Simulation summary

formula & symmetry & theory & result \\
\hline
C4H6N2O & C2/c & r2SCAN+rVV10 shifted to the HSE06 gap & refractive index in the long-wavelength limit 1.67; electronic contribution to the dielectric constant 2.80; RI at 589 nm 1.70; optical anisotropy Δn in the long-wavelength limit 0.119; birefringence at 589 nm 0.129; Abbe value 39 \\
ReO$_2$Cl$_3$ & Pnnm, no. 58 & r2SCAN+rVV10 & hole mass along the b-axis 12 mₑ; m*$_h$,a 12 mₑ; c-axis hole effective mass 15 mₑ \\
C$_{16}$H$_4$AgCl$_4$N$_8$ & I4$_1$/a, no. 88 & DFT-HSE06 & calculated energy band gap 0.00 eV \\
Ni$_4$BP & C2/c, no. 15 & DFT-r2SCAN & interband contribution to ε$_2$ at 0.5 eV 62; interband contribution to ε$_2$ at 0.75 eV 35; interband contribution to ε$_2$ at 1 eV 25; interband contribution to ε$_2$ at 1.25 eV 25; interband contribution to ε$_2$ at 1.5 eV 22; interband contribution to ε$_2$ at 2 eV 18 \\